First-principles data

| crystal | case | functional | remark | result |
|---|---|---|---|---|
| amorphous Si3N4 with 4.3 F and 4.3 NH per nm² | etch step (*N)2(*NH)SiF + HF(g) + H2O(g) → (*N)2SiF2···*NH2 + H2O(g) (HF adding across the Si-N back bond (to *NH), with H2O as the proton's relay), at the Si that starts bonded to F at 1.59, N at 1.69, N at 1.80 and N at 1.84 Å, 1.16 nm² cell | HSE06-D3(BJ)//r2SCAN+rVV10 | one patch of a glass that a learned potential made; one site of one small amorphous model; the surface is metastable, as it has a lower form | computed HOMO–LUMO gap of the thin slab before the step, including surface states 4.97 eV; position of the slab's highest filled level prior to reaction, with the vacuum level set to zero -6.93 eV; LUMO level of the slab before the etch step (E_vac = 0) -1.96 eV |
| OH-terminated SiO₂(101) (α-cristobalite, single silanols, 4.9 OH nm⁻²) | etch step (*O)SiF3 + HCl(g) + NH3(g) → *OH + NH3(g) + SiClF3(g) (HCl breaking the last Si-O back bond, with NH3 as the proton's relay; once the site has reacted with 2 HF), cell area 1.63 nm² | HSE06-D3(BJ)//r2SCAN+rVV10 | - | computed HOMO–LUMO gap of the thin slab before the step, including surface states 7.73 eV; position of the slab's highest filled level prior to reaction, with the vacuum level set to zero -9.20 eV; LUMO level of the slab before the etch step (E_vac = 0) -1.47 eV; computed thin-slab band gap including surface states after the reaction step and removal of any gaseous product 7.58 eV; vacuum-aligned highest occupied level of the product slab, free of gaseous products -8.97 eV; slab LUMO energy vs. vacuum after reaction, with any gas-phase product removed -1.39 eV |
| dimerized Ge(100)-(2×1) with one terminal Ge-F bond per dimer atom | etch step (*Ge)2(*GeF)GeF + F2(g) → (*Ge)(*GeF)GeF2 + *GeF (F2 breaking the Ge-Ge back bond), cell area 1.28 nm² | HSE06-D3(BJ)//r2SCAN+rVV10 | its k-points omit Γ, so the gap may be too wide | computed HOMO–LUMO gap of the thin slab before the step, including surface states 1.75 eV; position of the slab's highest filled level prior to reaction, with the vacuum level set to zero -7.60 eV; LUMO level of the slab before the etch step (E_vac = 0) -5.85 eV; computed thin-slab band gap including surface states after the reaction step and removal of any gaseous product 1.79 eV; vacuum-aligned highest occupied level of the product slab, free of gaseous products -7.78 eV; slab LUMO energy vs. vacuum after reaction, with any gas-phase product removed -5.99 eV |